compound & space group & case & theory & remark & result \\
\hline
cubic aluminium arsenide & F-43m & coherent twin boundary with (111) as the twin plane, rotational twin, under 2% in-plane biaxial compression & LDA on r2SCAN geometries & not checked against measurements & fault energy per unit area 2.3 mJ/m² \\
BN & P63mc & I1 stacking fault on (0001) & LDA on r2SCAN geometries & not checked against measurements & fault energy per unit area -123 mJ/m² \\
cubic indium monoarsenide & F-43m & (110) antiphase boundary, after a lateral shift from the ideal structure, 2% in-plane biaxial compressive strain & LDA on r2SCAN geometries & not checked against measurements & fault energy per unit area 393 mJ/m² \\
hexagonal hafnium metal & P63/mmc & growth-type intrinsic stacking fault (I1) on (0001), εxx = εyy = +2%, with x and y in the plane & r2SCAN & not checked against measurements & fault energy per unit area 214 mJ/m² \\
cubic gallium monophosphide & F-43m & (110) antiphase boundary, offset in-plane from the ideal structure, free-hole density nh = 10×10²⁰/cm³ & LDA on r2SCAN geometries & not checked against measurements & fault energy per unit area 405 mJ/m² \\
hexagonal zirconium & P63/mmc & coherent twin boundary with (10-11) as the twin plane & r2SCAN & not checked against measurements & fault energy per unit area 109 mJ/m² \\
cubic carbon & Fd-3m & coherent twin boundary with (111) as the twin plane, εxx = εyy = +2%, with x and y in the plane & PBEsol on r2SCAN geometries & not checked against measurements & fault energy per unit area 157 mJ/m² \\
cubic iridium & Fm-3m & (111) intrinsic stacking fault, ε∥ = −2% (biaxial, in-plane, tension positive) & LDA on r2SCAN geometries & not checked against measurements & fault energy per unit area 412 mJ/m² \\
BeO & P63mc & I2 stacking fault on (0001) & r2SCAN & this method missed its lab check & fault energy per unit area 75.6 mJ/m²; unrelaxed fault energy 77.0 mJ/m² \\
hexagonal rhenium & P63/mmc & I2-type BSF on (0001) & PBEsol on r2SCAN geometries & not checked against measurements & fault energy per unit area 221 mJ/m² \\
cubic gallium monoarsenide & F-43m & coherent twin boundary with (111) as the twin plane, rotational twin, p-type, carrier concentration 2×10^20 cm^-3 & LDA on r2SCAN geometries & not checked against measurements & fault energy per unit area 23.5 mJ/m² \\
cubic aluminium & Fm-3m & four-layer hexagonal inclusion on (111), two-interface total & RPBE on r2SCAN geometries & not checked against measurements & fault energy per unit area 267 mJ/m² \\